Calculated properties

Formula; Case; Method; Remark; Result
C2H5_ad → CH3CH_ad + H_ad on IrSi (011) (Si-terminated, axes b < a < c); -; rev-vdW-DF2; not checked against measurements; reaction energy for separately adsorbed reactants and products 0.50 eV
amorphous Si3N4 with surface densities of 4.3 NH2 and 4.3 NH per nm²; "reaction N-H* + Ru(EtCp)2 → N-Ru(EtCp)* + EtCpH (Ru(EtCp)2 = bis(ethylcyclopentadienyl)ruthenium) at a full inhibitor layer of trichloro(propyl)silane (bound by Si(nPr)Cl3 + H* → SiC3H7Cl2* + HCl; 2.6 per nm²), simulation cell cross-section 1.16 nm²"; rev-vdW-DF2//r2SCAN+rVV10; "not checked against measurements; its edge-sharing tetrahedra may be unusually reactive; one patch of a glass that a learned potential made; the slab has a lower form"; "ΔEr for forming the adsorbed products from the non-interacting reactants 2.14 eV; ΔE, separated reactants → separated products 2.30 eV"
clean W(110); reaction HfCp2Cl2 → Hf(C5H5)2Cl* + Cl* (HfCp2Cl2 = dichlorobis(cyclopentadienyl)hafnium), simulation cell cross-section 1.13 nm²; r2SCAN+rVV10; not checked against measurements; ΔEr for forming the adsorbed products from the non-interacting reactants, with the surface annealed -2.80 eV
a-HfO2 with an OH site density of 6.7 sites/nm²; "reaction C5H13O2Si* + H2O → C5H14O3Si + H* at a full inhibitor layer of trimethoxy(propyl)silane (bound by Si(nPr)(OMe)3 + H* → SiC5H13O2* + CH4O; 2.5 per nm²), simulation cell cross-section 1.19 nm²"; HSE06-D3(BJ)//r2SCAN+rVV10; "r2SCAN+rVV10 missed its lab check on layers' densities and losses; one patch of a glass that a learned potential made"; "ΔEr for forming the adsorbed products from the non-interacting reactants -0.11 eV; ΔE, separated reactants → separated products 1.20 eV; energy required to desorb the gaseous product 1.30 eV"
reaction HCOOH* → HCO* + OH* on Ru(0001) precovered with 1.3 (EtCp) per nm²; cell cross-section 1.59 nm^2; rev-vdW-DF2; "not checked against measurements; an adsorbed state may be short-lived"; reaction energy for separately adsorbed reactants and products -0.64 eV
the reaction CCC* → C2* + C* on Rh(111); -; optB88-vdW//rev-vdW-DF2; not checked against measurements; reaction energy for separately adsorbed reactants and products -0.19 eV
surface reaction Al(CH3)Br_ads → AlBr_ads + CH3_ads on Al3Ti(110), Al termination; -; r2SCAN+rVV10//rev-vdW-DF2; this method puts whole depositions too far uphill; reaction energy for separately adsorbed reactants and products 0.56 eV
dissociation of adsorbed RhF into adsorbed Rh and adsorbed F on Si-terminated RhSi(011) with the MnP structure (b < a < c setting); -; rev-vdW-DF2; "this method puts whole depositions too far uphill; a bond is so stretched that an adsorbate may be little more than its pieces"; reaction energy for separately adsorbed reactants and products -0.84 eV
dried amorphous SiO2, with strained, exposed Si and 1.4 free OH per nm²; reaction SiH3Cl → SiH3* + Cl* (opening one of the surface's Si-O bonds), 1.45 nm² cell; rev-vdW-DF2//r2SCAN+rVV10; "not checked against measurements; one patch of a glass that a learned potential made; the slab has a lower form"; ΔEr for forming the adsorbed products from the non-interacting reactants -1.25 eV
conversion of surface-bound AlH3Cl and MoCl4 into surface-bound MoHCl4 and AlH2Cl on Mo(110); -; r2SCAN+rVV10//rev-vdW-DF2; "this method puts whole depositions too far uphill; a bond is so stretched that an adsorbate may be little more than its pieces"; reaction energy for separately adsorbed reactants and products 0.59 eV
otherwise clean Ge(001)-2×1 with in-plane strain ε∥ = +1.5%; "reaction SiH2* → SiH* + H* (decomposition of an adsorbed fragment; the group's H moves to a surface Ge atom that is bonded to its site) bridging neighbouring atoms of two dimers in one row (Ge and Ge), periodic surface cell, 2.64 nm²"; r2SCAN+rVV10; "not checked against measurements; a state with two lone dangling bonds may have a lower, spin-polarized form"; ΔE_rxn 0.30 eV
a-Al2O3 with an OH site density of 7.2 sites/nm²; "reaction O-H* + MoCl5 → O-MoCl4* + HCl at a full inhibitor layer of hexanethiol (bound by HexSH + OH* → C6H13S* + H2O; 4.5 per nm²), simulation cell cross-section 1.11 nm²"; r2SCAN+rVV10; "not checked against measurements; one patch of a glass that a learned potential made; the slab has a lower form"; ΔE, separated reactants → separated products 0.36 eV
hydroxylated m-ZrO2(-111), bridging OH coverage 4.5 nm⁻²; "reaction O-H* + HfCl4 → O-HfCl3* + HCl at a full inhibitor layer of aniline (bound by aniline + OH* → C6H6N* + H2O; 2.3 per nm²), less one molecule per cell,, simulation cell cross-section 1.33 nm²"; ωB97M-V//r2SCAN+rVV10; "not checked against measurements; the separated products may be too high"; ΔE, separated reactants → separated products -2.11 eV
the reaction cyclo[C(CH2CH3)(SiI3)CHCHCHCH]* → (EtCp)* + SiI3* on Si-terminated CoSi2(111); -; rev-vdW-DF2; not checked against measurements; reaction energy for separately adsorbed reactants and products -1.41 eV
*CHCC → *CCC + *H over Ni(111); -; rev-vdW-DF2; not checked against measurements; reaction energy for separately adsorbed reactants and products 0.37 eV
clean Co(0001); "reaction MoCl5 → MoCl4* + Cl* at a full inhibitor layer of acetylacetone (enol) (bound by Hacac → C5H7O2* + ½ H2; 2.7 per nm²), simulation cell cross-section 1.47 nm²"; optB88-vdW//r2SCAN+rVV10; "not checked against measurements; a product has no bond to the surface, and might desorb"; ΔEr for forming the adsorbed products from the non-interacting reactants -1.31 eV
bond scission in adsorbed PH3 yielding PH2* + H* on the Ni/Si termination of NiSi(010) (Miller indices for b < a < c); -; r2SCAN+rVV10//rev-vdW-DF2; not checked against measurements; reaction energy for separately adsorbed reactants and products -0.89 eV
reaction Pt(CH3)2(Cp)* → Pt(CH3)(Cp)* + CH3* on Si-terminated PtSi(011) (axes b < a < c); -; r2SCAN+rVV10//rev-vdW-DF2; "this method puts whole depositions too far uphill; the surface itself rearranges"; reaction energy for separately adsorbed reactants and products -1.32 eV
reaction Al(N(CH3)2)Cl* → Al(N(CH3)2)* + Cl* on Al-terminated θ-CuAl2(001); -; optB88-vdW//rev-vdW-DF2; this method puts whole depositions too far uphill; reaction energy for separately adsorbed reactants and products 0.59 eV
the reaction Al(C2H5)I2* → AlI2* + C2H5* on Al/Sc-terminated Al3Sc(111); -; rev-vdW-DF2; this method puts whole depositions too far uphill; reaction energy for separately adsorbed reactants and products 0.46 eV
surface reaction CHNH2_ads → NH2_ads + CH_ads on RuAl(100), Al termination; -; rev-vdW-DF2; not checked against measurements; reaction energy for separately adsorbed reactants and products -0.75 eV
a-TiO2 with an OH site density of 4.1 sites/nm²; "reaction [C4H9S]* + MoO2Cl2 → Cl* + [C4H9S]MoO2Cl at a full inhibitor layer of butanethiol (bound by BuSH + OH* → C4H9S* + H2O; 2.7 per nm²), less one molecule per cell,, simulation cell cross-section 1.46 nm²"; ωB97M-V//r2SCAN+rVV10; "not checked against measurements; one patch of a glass that a learned potential made"; ΔE, separated reactants → separated products 0.04 eV
the reaction C2H2* → CHC* + H* on Al/Ni-terminated NiAl(110); -; r2SCAN+rVV10//rev-vdW-DF2; not checked against measurements; reaction energy for separately adsorbed reactants and products 0.38 eV
glassy In2O3; reaction In-O + HF → In-F + H-O of one molecule with one In-O bond, reaction at one typical 2.3 Å bond, where the attacked In has 7 O ligands and the departing O binds 4 In at 99°, 107° and 121° to that bond; r2SCAN on r2SCAN+rVV10 geometries; "the same calculation in r2SCAN+rVV10 missed its lab check on reaction energies; a learned potential made the glass; other bonds change too; the search is unsure in glasses with a metal; the molecule falls apart with no barrier"; energy change on reaction, starting from the free gas and the gas-free glass (negative when favoured) -0.11 eV